formula & symmetry & case & theory & remark & result \\
\hline
ScNi2Ge3 & I4/mmm & (101) surface, no spin & DFT-r2SCAN & perhaps lowered by a distortion & surface energy 1.31 J m⁻² \\
RbTlSe3 & P2_1/c & - & DFT-r2SCAN & - & net magnetic moment μ 0.00 μB per atom \\
CuAlSeS & Cc & - & DFT-r2SCAN & - & ΔE_f -0.86 eV/atom \\
MgAu2Ga & P6_3/mmc & (11-22) face & DFT-r2SCAN & - & surface energy 1.03 J m⁻² \\
CdAlSbTe & R3m & - & r²SCAN+rVV10 & - & V/N 32.5 Å^3/atom \\
Ba2Sc2O5 & Ima2 & - & DFT-HSE06 & - & computed bandgap 4.18 eV \\
Co3Pb5Si & C2/m & - & DFT-r2SCAN & - & rigidity modulus 35 GPa; tensile modulus 91 GPa \\
Cd5ZnO6 & C2/m & (11-1) face & DFT-r2SCAN & - & surface energy 1.06 J m⁻² \\
Ga2TeS2 & Cc & - & DD-r²SCANH with spin-orbit coupling & - & DD-r2SCANH minimum direct gap minus fundamental gap 0.06 eV \\
Hf2CuN & P6_3/mmc & - & DFT-r2SCAN & - & density 12.12 g/cc; E_hull (compound itself excluded from the hull) 181 meV per atom; cohesive energy 6.26 eV/atom; Fermi-level density of states 0.44 per eV per atom \\
GaAl2N3 & Cmc21 & - & r²SCAN+rVV10 & - & ΔE_f -1.35 eV/atom \\
SbB3O6 & C2 & - & DFT-r2SCAN & - & rigidity modulus 40 GPa; tensile modulus 98 GPa \\